DFT results

crystal & space group & method & theoretical bandgap energy [eV] \\
\hline
LiLa2CoO6 & P2_1/c, no. 14 & HSE06 hybrid DFT & 1.79 \\
Gd16Si7O36(AsO4) & P1 & HSE06 hybrid DFT & 2.26 \\